Compound & Symmetry & Functional & net magnetic moment μ [μ_B/atom] \\
\hline
orthorhombic Fe$_5$B$_6$ & Cmmm & DFT-r2SCAN & 0.83 \\
tetragonal LiMg$_6$GaO$_8$ & P4/mmm & DFT-r2SCAN & 0.00 \\
orthorhombic RbAu$_3$Ge$_2$ & Pmmn & DFT-r2SCAN & 0.00 \\
cubic WAl$_6$Ge & Pm-3 & DFT-r2SCAN & 0.00 \\
triclinic Rb$_2$MgMoO$_2$(PO$_4$)$_2$ & P1 & DFT-r2SCAN & 0.00 \\
tetragonal Ag$_{16}$Mg$_7$PoO$_{32}$ & I-4 & DFT-PBEsol & 0.00 \\
orthorhombic Ba$_2$Ag$_4$Cd$_5$ & Fmmm & DFT-r2SCAN & 0.00 \\
FeCo4Al & P3m1 & DFT-r2SCAN & 1.61 \\
triclinic AgHg$_8$Zn$_3$Se$_{12}$ & P1 & r2SCAN+rVV10 & 0.00 \\
tetragonal Ca$_2$AgGaTe$_4$ & I-42m & r2SCAN+rVV10 & 0.00 \\
tetragonal Mg$_5$TeSe$_4$ & I-4 & DFT-r2SCAN & 0.00 \\
rhombohedral Ti$_3$WC$_4$ & R-3m & r2SCAN+rVV10 & 0.00 \\
Hf2Zr2C3 & P4/mmm & DFT-r2SCAN & 0.00 \\
tetragonal Cr$_5$SiB$_2$ & I4/mcm & DFT-r2SCAN & 0.00 \\
ThScGe4 & Amm2 & DFT-r2SCAN & 0.00 \\
RbBePO4 & Pna21 & DFT-HSE06 & 0.00 \\
orthorhombic Ta$_3$GaSi & Cmmm & DFT-r2SCAN & 0.00 \\
tetragonal Tl$_2$Ba$_3$O$_6$ & I4/mmm & DFT-r2SCAN & 0.00 \\
orthorhombic Cs$_2$RuO$_4$ & Pnma & DFT-r2SCAN & 0.00 \\
LaIn4 & Cmmm & r2SCAN+rVV10 & 0.00 \\
hexagonal Sc$_3$SiN$_2$ & P6$_3$/mmc & r2SCAN+rVV10 & 0.00 \\
rhombohedral Mg$_2$ScCr$_3$S$_8$ & R-3m & DFT-r2SCAN & 0.00 \\
monoclinic CuRh(SO$_4$)$_2$ & C2/m & DFT-HSE06 & 0.00 \\
Ir2Ge3 & P63/mmc & DFT-r2SCAN & 0.00 \\